First-principles data

## La3AgIn3Ge2 (space group P-62m)
r²SCAN results
unscreened intraband plasma energy: 2.53 eV
lowest bare plasma energy over all polarisations: 2.31 eV
ħω of the lowest plasmon: 12.04 eV
percentage of solar radiation absorbed by an opaque slab: 42 %
visible light transmittance of a 10 nm film: 20 %
width of the hyperbolic frequency range: 0.00 eV

## BaZnAl (space group Cmcm)
r2SCAN+rVV10 results
unscreened intraband plasma energy: 3.80 eV
lowest bare plasma energy over all polarisations: 2.70 eV
ħω of the lowest plasmon: 9.60 eV
plasmonic figure of merit −ε′/ε″ at 633 nm: 0.25
percentage of solar radiation absorbed by an opaque slab: 45 %
visible light transmittance of a 10 nm film: 35 %

## orthorhombic Ir3Cr2V (space group No. 65)
r²SCAN results
unscreened intraband plasma energy: 4.86 eV
lowest bare plasma energy over all polarisations: 3.94 eV
percentage of solar radiation absorbed by an opaque slab: 36 %
visible light transmittance of a 10 nm film: 9 %
width of the hyperbolic frequency range: 0.00 eV
interband ε2 averaged over 800–2500 nm: 45

## cubic Mg23Th6 (space group No. 225)
r²SCAN results
unscreened intraband plasma energy: 2.10 eV
ħω of the lowest plasmon: 11.72 eV
plasmonic figure of merit −ε′/ε″ at 633 nm: 1.1
percentage of solar radiation absorbed by an opaque slab: 27 %
visible light transmittance of a 10 nm film: 22 %
interband ε2 averaged over 800–2500 nm: 65

## orthorhombic AlGa2Rh (space group No. 63)
r²SCAN results
unscreened intraband plasma energy: 4.53 eV
lowest bare plasma energy over all polarisations: 3.75 eV
ħω of the lowest plasmon: 16.30 eV
percentage of solar radiation absorbed by an opaque slab: 46 %
visible light transmittance of a 10 nm film: 19 %
width of the hyperbolic frequency range: 0.00 eV

## tetragonal InSr8 (space group No. 139)
r²SCAN results
unscreened intraband plasma energy: 2.29 eV
ħω of the lowest plasmon: 8.30 eV
plasmonic figure of merit −ε′/ε″ at 633 nm: 0.87
percentage of solar radiation absorbed by an opaque slab: 38 %
visible light transmittance of a 10 nm film: 51 %
width of the hyperbolic frequency range: 0.00 eV

## tetragonal RhNi3Ca2Sb4 (space group No. 115)
r²SCAN results
unscreened intraband plasma energy: 3.95 eV
lowest bare plasma energy over all polarisations: 2.81 eV
ħω of the lowest plasmon: 14.97 eV
plasmonic figure of merit −ε′/ε″ at 633 nm: 0.30
percentage of solar radiation absorbed by an opaque slab: 43 %
visible light transmittance of a 10 nm film: 42 %

## LaRu3B2 (space group P6/mmm)
r²SCAN results
unscreened intraband plasma energy: 4.56 eV
lowest bare plasma energy over all polarisations: 4.16 eV
ħω of the lowest plasmon: 12.72 eV
percentage of solar radiation absorbed by an opaque slab: 41 %
visible light transmittance of a 10 nm film: 33 %
width of the hyperbolic frequency range: 0.00 eV